When K2UBr6 [P-31m, #162] is calculated with r2SCAN+rVV10, the ionisation energy I of the free-standing layer is 6.14 eV, the electron affinity EEA of the free-standing monolayer is 5.04 eV, the net moment μ_net of the free-standing layer is 2 μB per formula unit, the layer thickness z_max − z_min from atomic coordinates is 3.21 angstrom, the strain ε of the layer when freed from the bulk is 0.5 % and the bulk interlayer spacing is 6.39 angstrom.
We ran r2SCAN+rVV10 on HgReO4 [P21/c, #14] and found that its ionisation energy I of the free-standing layer is 8.44 eV, its electron affinity EEA of the free-standing monolayer is 5.01 eV, its layer thickness z_max − z_min from atomic coordinates is 6.69 angstrom, its bulk interlayer spacing is 5.09 angstrom and its min. interlayer contact length is 2.60 angstrom.
When VTe2 [P-6m2, #187] is calculated with r2SCAN+rVV10, the ionisation energy I of the free-standing layer is 5.32 eV, the electron affinity EEA of the free-standing monolayer is 4.97 eV, the net moment μ_net of the free-standing layer is 1 μB per formula unit, the layer thickness z_max − z_min from atomic coordinates is 3.47 angstrom, the strain ε of the layer when freed from the bulk is -0.6 % and the bulk interlayer spacing is 6.86 angstrom.
When AuAlTe [C2/m, #12] is calculated with r2SCAN+rVV10, the ionisation energy I of the free-standing layer is 4.52 eV, the electron affinity EEA of the free-standing monolayer is 3.78 eV, the layer thickness z_max − z_min from atomic coordinates is 4.53 angstrom, the bulk interlayer spacing is 6.01 angstrom and the min. interlayer contact length is 3.64 angstrom.
When AlTe [Fmm2, #42] is calculated with r2SCAN+rVV10, the ionisation energy I of the free-standing layer is 5.59 eV, the electron affinity EEA of the free-standing monolayer is 3.49 eV, the layer thickness z_max − z_min from atomic coordinates is 5.10 angstrom, the bulk interlayer spacing is 8.80 angstrom and the min. interlayer contact length is 4.23 angstrom.
We ran r2SCAN+rVV10 on AuRhCl4 [C2/c, #15] and found that its ionisation energy I of the free-standing layer is 6.84 eV, its electron affinity EEA of the free-standing monolayer is 4.78 eV, its layer thickness z_max − z_min from atomic coordinates is 5.11 angstrom, its bulk interlayer spacing is 8.12 angstrom and its min. interlayer contact length is 3.28 angstrom.
When SnV2Br6 [C2/m, #12] is calculated with r2SCAN+U+rVV10, the ionisation energy I of the free-standing layer is 5.88 eV, the electron affinity EEA of the free-standing monolayer is 3.29 eV, the layer thickness z_max − z_min from atomic coordinates is 3.32 angstrom, the bulk interlayer spacing is 6.32 angstrom and the min. interlayer contact length is 3.68 angstrom.
We ran r2SCAN+rVV10 on BiTe2 [C2/m, #12] and found that its ionisation energy I of the free-standing layer is 5.10 eV, its electron affinity EEA of the free-standing monolayer is 4.18 eV, its layer thickness z_max − z_min from atomic coordinates is 3.71 angstrom, its bulk interlayer spacing is 5.19 angstrom and its min. interlayer contact length is 3.60 angstrom.
We ran r2SCAN+rVV10 on ScSbS3 [P21/m] and found that its ionisation energy I of the free-standing layer is 5.84 eV, its electron affinity EEA of the free-standing monolayer is 4.78 eV, its layer thickness z_max − z_min from atomic coordinates is 6.17 angstrom, its bulk interlayer spacing is 9.11 angstrom and its min. interlayer contact length is 3.72 angstrom.
When CeSnAsN [R-3m, #166] is calculated with r2SCAN+rVV10, the ionisation energy I of the free-standing layer is 5.10 eV, the electron affinity EEA of the free-standing monolayer is 4.16 eV, the layer thickness z_max − z_min from atomic coordinates is 10.04 angstrom, the strain ε of the layer when freed from the bulk is 0.0 %, the bulk interlayer spacing is 13.01 angstrom and the min. interlayer contact length is 3.71 angstrom.